According to revPBE, Mg2VO4 in Fd-3m (no spin) (remark: doubtful: it includes the strain energy of another functional's geometry) has an energy relative to the ferromagnetic start of 310.3 meV per V atom.
According to MACE-MPA-0 (machine-learned potential), Ge4Pb in I-4m2, #119 has a volume of 26.6 Å³ per atom.
At the PET-OMat-S (machine-learned potential) level, Ga2NP in P3m1, #156 (remark: without LO-TO splitting) shows a top optical phonon of 532 cm⁻¹.
According to PBE+U, F7VY in P21/m, #11 has a lattice constant a of 5.941 Å, a lattice constant b of 5.590 Å, a lattice constant c of 8.489 Å and a β of the conventional cell of 107.8 °.
According to PBE, an atomically thin sheet of Br6Mg2Sn (ε_biax = +1.6% in plane) has an ionization potential of 6.32 eV.
According to PBEsol, Fe3Co3O8 in R-3m has an energy of formation of -1.15 eV per atom.
According to optB88-vdW, MoTe4W in Pmma, #51 has a mean electron mass of 0.63 electron masses.
At the PBE level, AuCo2Ge4Pd in Pm, #6 shows a density of states within about 0.2 eV of the Fermi level of 0.444 states/eV per atom.